Simulation summary

layered hexagonal GaN alloyed with Sr and Zr (12.5% and 12.5% of the cation sublattice, respectively), flat layers imposed (relaxed lattice parameters and positions (zero stress), one Ga36Sr6Zr6N48 SQS, no configurational averaging) was studied in r2SCAN+rVV10, where its effective coordination number of gallium equals 3.6, its mean bond distance of Ga to its bonded neighbours equals 1.968 Å, its effective coordination number of zirconium equals 4.5, its mean bond distance of Zr to its bonded neighbours equals 2.121 Å, its effective coordination number of strontium equals 4.7 and its mean bond distance of Sr to its bonded neighbours equals 2.407 Å. Within r2SCAN+rVV10, rocksalt-structured GaN with 12.5% of its cation sites taken by Li and 25% by Si (relaxed lattice parameters and positions (zero stress), one Ga30Si12Li6N48 SQS, no configurational averaging) is found to have an effective coordination number of gallium of 5.4, a mean bond distance of Ga to its bonded neighbours of 2.067 Å, an effective coordination number of lithium of 5.6, a mean bond distance of Li to its bonded neighbours of 2.168 Å, an effective coordination number of silicon of 5.3 and a mean bond distance of Si to its bonded neighbours of 1.894 Å. Within r2SCAN+rVV10, layered hexagonal GaN alloyed with Mg and Zr (16.7% and 16.7% of the cation sublattice, respectively), flat layers imposed (Ga32Mg8Zr8N48 SQS supercell, one configuration, coherent with wurtzite (0001) at -2% biaxial strain) is found to have an effective coordination number of gallium of 3.1, a mean bond distance of Ga to its bonded neighbours of 1.836 Å, an effective coordination number of magnesium of 3.4, a mean bond distance of Mg to its bonded neighbours of 1.956 Å, an effective coordination number of zirconium of 3.9 and a mean bond distance of Zr to its bonded neighbours of 2.023 Å.